Simulation summary

crystal, symmetry, case, method, remark, result, experiment
Cl6LiPbRb, P312, -, r2SCAN meta-GGA, -, volume 30.9 A^3/atom, -
B4FeMn3, Pc, -, MACE-MPA-0 (machine-learned potential), -, ΔEf -0.52 eV/atom, -
MoS2Se2Ti, P3m1, -, r²SCAN+D3(BJ), -, lattice constant a 3.313 Å; unit cell dimension c 12.51 Å, -
NiPd3Zn2, Cmmm, "(010)-oriented surface, d_slab = 12.7 Å", HSE06 hybrid DFT, -, net magnetization 0.18 Bohr magnetons per atom, -
CoTa2Ti2, I4/mmm, "neutral titanium antisite on the cobalt site, pure-element reservoirs, 25-atom supercell", DFT (PBEsol), -, defect formation enthalpy ΔHf 0.79 eV, -
CoNi2Pd, P-6m2, "substitutional copper on the palladium site, 1 in every 9 substituted", r2SCAN meta-GGA, -, ΔE_sub -0.30 eV, -
As4Ga6PSb, Pm, "neutral gallium vacancy (next to 2 As, 1 P and 1 Sb), pure-element reservoirs, 24-atom supercell", SCAN, doubtful: it includes the strain energy of another functional's geometry, defect formation enthalpy ΔHf 2.73 eV, -
Ca3Mg4La, P4/mmm, -, r2SCAN meta-GGA, -, lattice constant a 3.921 Å; unit cell dimension c 16.39 Å; mass density 2.348 g/cm^3; mean distance to the closest neighbouring atom 3.436 Å; minimum distance between any two atoms 3.430 Å, -
BiInPd2Ti2, I-42d, "(110)-oriented surface, d_slab = 6.6 Å", r2SCAN meta-GGA, -, electron work function 4.11 eV, -
AuK5P2, R-3m, -, DFT (PBEsol), -, single-crystal elastic constant C33 56.20 GPa; single-crystal elastic constant C44 4.85 GPa; Hill-averaged Poisson ratio 0.318; aggregate compressional wave velocity VP 3.253 km s⁻¹; transverse acoustic velocity vT in polycrystalline form 1.681 km s⁻¹; θD^el 181.7 K, -
AsCl6LiNaRb, R3, -, DFT (PBEsol), -, "E_mix (ref. RbLi2AsCl6 and RbNa2AsCl6, both R-3) 4.507 meV/atom", -
2H-niobium disulfide, P63/mmc, "substitutional tungsten on the niobium site, 1 in every 8 substituted", rev-vdW-DF2, -, ΔE_sub 0.84 eV, -
Cd3Mg3Se5Te, P3m1, "substitutional arsenic on the selenium site (site 5 of 5), 1 in every 20 substituted", DFT (PBEsol), "doubtful: the moment doesn't fit the electron count, so bands are partly filled on this k-mesh", cell spin magnetic moment 0.556 μB; highest spin magnetic moment among all atomic sites 0.208 μB, -
Ta2CN, Cmc21, "(110) surface, 8.2 Å film", DFT (PBEsol), -, surface formation energy 3.10 J/m2, -
GeSi11Sn2, P1, "substitutional gallium on the tin site (next to 2 Si and 2 Sn), 1 in every 4 substituted", DFT (PBEsol), -, D(E) averaged from about 0.4 eV below to about 0.4 eV above EF 0.065 states/eV per atom, -
Ge2LaNiZn, I-4m2, "(100)-oriented surface, d_slab = 6.2 Å", HSE06 hybrid DFT, doubtful: it includes the strain energy of another functional's geometry, surface formation energy 1.33 J/m2, -
Co7Ge, Pmm2, "neutral cobalt vacancy (site 2 of 5), 32-atom simulation cell, Ge-rich chemical potentials", r²SCAN+rVV10, doubtful: it includes the strain energy of another functional's geometry, defect formation enthalpy ΔHf 1.41 eV, -
15R-silicon carbide, R3m, -, HSE06 hybrid DFT, -, theoretical largest Eg near the Fermi energy 2.878 eV; theoretical E_gap (HOMO-LUMO) 2.878 eV, "band gap 3.05 eV (15R, indirect, exciton gap)"
wurtzite-stannite Cu2HgS4Si, -, "substitutional arsenic on the copper site, 1 in every 8 substituted", DFT-LDA, -, theoretical largest Eg near the Fermi energy 0.506 eV; theoretical E_gap (HOMO-LUMO) 0.506 eV, -
TiNiAl2, Cmcm, "(001) surface, 9.4 Å film", DFT (PBEsol), -, surface formation energy 2.35 J/m2, -
Ag2KPSe4, I-42m, "(100)-oriented surface, d_slab = 13.7 Å", r²SCAN+rVV10, -, VBM depth below vacuum 4.70 eV, -
PdPtScZr, F-43m, "(110)-oriented surface, d_slab = 4.6 Å", r2SCAN meta-GGA, -, D(E) averaged from about 0.2 eV below to about 0.2 eV above EF 0.809 states/eV per atom, -
CaPd3Sb4Sr2, P-4m2, "neutral antimony vacancy (site 2 of 3), 30 atoms per supercell", HSE06 hybrid DFT, -, D(E) averaged from about 0.4 eV below to about 0.4 eV above EF 0.338 states/eV per atom, -
AsHgPd5, P4/mmm, "neutral boron in an interstitial position, 28 atoms per supercell", HSE06 hybrid DFT, -, D(E) averaged from about 0.4 eV below to about 0.4 eV above EF 0.196 states/eV per atom, -
MgRu6V5, Immm, -, HSE06 hybrid DFT, -, D(E) averaged from about 0.4 eV below to about 0.4 eV above EF 0.793 states/eV per atom, -
AlPd3, I4/mcm, "substitutional tin on the aluminum site, 1 in every 8 substituted", TM, doubtful: it includes the strain energy of another functional's geometry, ΔE_sub 0.33 eV, -
Al2Ru3Ti, P-3m1, -, PET-OMat-S (machine-learned potential), without LO-TO splitting, ω_max(Γ) 317 cm^-1, -
La2NiPdZn, Cm, -, r2SCAN meta-GGA, -, "D(E) averaged from about 0.4 eV below to about 0.4 eV above EF 0.745 states/eV per atom; isotropic shear modulus μ (Hill approximation) 20.34 GPa; Hill-averaged Young's modulus 56.10 GPa; E_mix (ref. La2Ni2Zn and La2Pd2Zn, both Immm) 6.457 meV/atom; Hill-averaged Poisson ratio 0.379; aggregate compressional wave velocity VP 3.660 km s⁻¹", -
CrF2O8P2V, P-1, -, r²SCAN+rVV10, -, highest spin magnetic moment among all atomic sites 2.481 μB, -
ordered Ta0.5Nb0.5Al, P4/mmm, "substitutional tungsten on the tantalum site, 1 in every 8 substituted", DFT (PBEsol), -, D(E) averaged from about 0.4 eV below to about 0.4 eV above EF 0.499 states/eV per atom, -
S2Se2SnZr, Pmn21, "2D sheet, 3-layer", rVV10, -, mean distance to the closest neighbouring atom 2.590 Å; vertical height h between the lowest and highest atoms 15.29 Å; mean interlayer spacing ⟨d⟩ 6.021 Å, -
C5Ti3V2, C2/m, "(010)-oriented surface, d_slab = 8.4 Å", r2SCAN meta-GGA, -, D(E) averaged from about 0.2 eV below to about 0.2 eV above EF 0.258 states/eV per atom, -